Calculated properties

Br₃I₃K₂LiSc (Cm, no. 8) | DFT-LDA (remark: doubtful: it includes the strain energy of another functional's geometry) | energy of mixing from K2LiScBr6 and K2LiScI6 in the I4/m structure: -0.084 meV/atom
Pb₂SeSn₂Te₃ (R3m, no. 160), (0001)-plane biaxial strain: +1%, cell clamped out of plane | PBEsol0 | calculated band gap: 1.10 eV
Y-Sc-Zr compound YScZr (I4mm, no. 107) | HSE06 hybrid DFT | calculated band gap: 0.00 eV
copper fluoride (CuF₃) (P6₃22, no. 182) | PBEsol+DMFT | largest lasting moment of a d shell in the paramagnet: 1.789 μB | largest instantaneous moment of a d shell: 1.838 μB
zirconium indium carbide (Zr₂InC) (Cm, no. 8) | optB86b-vdW | density of states within about 0.4 eV of the Fermi level: 0.419 states/eV per atom
cadmium zinc sulfide (CdZn₂S₃) (P3m1, no. 156), under 1.5 GPa pressure | r2SCAN meta-GGA | lowest optical phonon at the zone centre (negative if imaginary): 44.15 cm⁻¹
Mg-Dy-Al-Pb compound MgDyAlPb₂ (P3m1, no. 156) | N12 | volume: 27.6 Å³ per atom
Hf₂SSe₂Te (P3m1, no. 156) | r2SCAN+rVV10 (remark: without LO-TO splitting) | top optical phonon: 291 cm⁻¹
wurtzite-derived Mg₂N₃P | GW (G₀W₀@r2SCAN) | calculated smallest direct gap: 6.248 eV
cesium sodium zinc sulfide (CsNaZnS₂) (I4̄m2, no. 119) | r2SCAN meta-GGA | static permittivity: 14.4
Br₂Cd₂Cl₄KRb (I4/mmm, no. 139) | MS2 | hole mass (harmonic mean over directions): 0.529 m_e
TaAl (I41/amd) | MS2 (remark: doubtful: it includes the strain energy of another functional's geometry) | energy of formation: -0.17 eV per atom [experiment: TaAl (phase not stated): formation enthalpy = -19.2 kcal/mol (298 K)]
scandium zirconium tin carbide (ScZrSnC) (P6̄m2, no. 187) | GGA-PBEsol | lowest optical phonon at the zone centre (negative if imaginary): 63.21 cm⁻¹ | resistivity from phonons at 300 K (in the basal plane): 13.31 μΩ cm | resistivity from phonons at 300 K (along c): 68.09 μΩ cm | electron-phonon coupling constant λ: 0.241 | electrons' mean free path at 300 K: 10.67 nm
Zn-Rh compound ZnRh₃ (P6̄m2, no. 187) | r2SCAN meta-GGA | resistivity at 300 K: 15.4 μΩ cm
Ti-Pt-Al compound TiPt₄Al (Cmmm, no. 65) | r2SCAN meta-GGA | volume: 15.1 Å³ per atom
V-Fe-Al-Pb compound VFe₄AlPb₂ (R3̄m, no. 166) | GGA-PBEsol | elastic constant C33: 259.7 GPa | elastic constant C44: 71.79 GPa | Poisson's ratio (Hill average): 0.334 | longitudinal speed of sound in a polycrystal: 5.061 km/s | transverse speed of sound in a polycrystal: 2.526 km/s | elastic Debye temperature: 354.1 K
Ga₄InP₂Sb₃ (R3m, no. 160) | GGA-PBEsol (remark: without LO-TO splitting) | top optical phonon: 347 cm⁻¹
Au₂S₄SiZn (Pmn2₁, no. 31), (001) in-plane biaxial strain of -3.6% | LDA+U | calculated smallest direct gap: 1.225 eV
lithium gold indium chloride (Li₂AuInCl₆) (R3, no. 146) | r2SCAN meta-GGA | volume: 22.1 Å³ per atom
Ti-Mn-Ga compound TiMn₂Ga (Fm3̄m, no. 225), (001)-plane biaxial strain: +2.4%, cell clamped out of plane | r2SCAN meta-GGA (remark: doubtful; without LO-TO splitting) | top optical phonon: 231 cm⁻¹
Ag₂BaS₃SeSi (Cm, no. 8) | r2SCAN+D3(BJ) | calculated band gap: 1.22 eV
MnAl (P4/mmm), at 10 GPa | WC | density of states within about 0.2 eV of the Fermi level: 0.973 states/eV per atom | mean Fermi velocity: 2.897 10⁵ m/s | spin polarisation near the Fermi level: -82.12 % | largest spin moment on one atom: 1.744 μB [experiment: MnAl (τ, P4/mmm) at ambient pressure: ordered moment = 1.94 μB (for Mn)]
CaO₈P₂Si (C2/m, no. 12) | GGA-PBEsol | elastic Debye temperature: 687.1 K
potassium nickel chloride (K₂NiCl₄) (P4/mmm, no. 123) | GGA-PBEsol | shear modulus (Hill average): 8.97 GPa | Young's modulus (Hill average): 22.41 GPa | elastic constant C11: 31.63 GPa | elastic constant C12: 4.10 GPa | elastic constant C13: 8.93 GPa | elastic constant C33: 26.44 GPa